When Ru2CuNi (P3m1) is calculated with PBEsol (remark: without LO-TO splitting), the highest-frequency Γ mode without LO–TO splitting is 286 1/cm.
We ran MACE-MPA-0 (machine-learned potential) on cubic VRuSi (vanadium ruthenium silicide) (F-43m, cubic) and found that its lowest zone-centre optic mode frequency (negative when imaginary) is 235.2 1/cm.